Computed values

- ZrRh (Cmcm): DFT-PBEsol formation energy from the elements -0.80 eV/atom
- BiBrCaSe₂ (C2/m): PBEsol+D3(BJ) (remark: doubtful: it includes the strain energy of another functional's geometry) formation energy from the elements -1.23 eV/atom
- AgCa₂Pd₂ (Immm): DFT-PBEsol formation energy from the elements -0.57 eV/atom
- YbZnSn (P63mc): optB86b-vdW (remark: doubtful: it includes the strain energy of another functional's geometry) formation energy from the elements -0.65 eV/atom
- BaIrPtO6 (P312): DFT (r2SCAN) formation energy from the elements -1.31 eV/atom
- Fe₄Ge (I4/m): SevenNet-l3i5 (machine-learned potential) (remark: doubtful: it relaxed to a cell whose proportions differ from the given one's by over 8%) formation energy from the elements -0.13 eV/atom
- AuNbRh (I4mm): OFR2 (remark: doubtful: it includes the strain energy of another functional's geometry) formation energy from the elements -0.33 eV/atom
- Au₂CaMg (P4/mmm): rVV10 (remark: doubtful: it includes the strain energy of another functional's geometry) formation energy from the elements -0.73 eV/atom
- CdMgTe₂ (Cm): DFT-PBEsol formation energy from the elements -0.60 eV/atom
- AgAuHf (P4/nmm): rev-vdW-DF2 (remark: doubtful: it includes the strain energy of another functional's geometry) formation energy from the elements -0.34 eV/atom
- CoPt2Ni2 (R3m): DFT-PBEsol formation energy from the elements 0.05 eV/atom
- LaRh₉Sc₂ (C2/m): hybrid DFT (HSE06) (remark: doubtful: it includes the strain energy of another functional's geometry) formation energy from the elements -0.64 eV/atom
- I₆LaNaTl₂ (R3): rev-vdW-DF2 formation energy from the elements -1.40 eV/atom
- Mg₅S₅SeZn (R3): hybrid DFT (HSE06) formation energy from the elements -1.42 eV/atom
- ZrSnS2Se2 (C2/m), sheet, 1 layer: r²SCAN+rVV10 (remark: doubtful: it includes the strain energy of another functional's geometry) formation energy from the elements -1.00 eV/atom
- AsAu₃Ba₆Sb₂ (Immm): DFT (r2SCAN) formation energy from the elements -1.12 eV/atom